Simulation summary

1. orthorhombic Zr₃Ta₂Al (Cmmm): PET-MAD-S 1.6 (machine-learned potential) (remark: doubtful: the cell and its end members may not have kept one structure) energy of mixing ΔE_mix (reference states: Ta₅Al and Zr₅Al, both in space group Cmmm) 95.04 meV/atom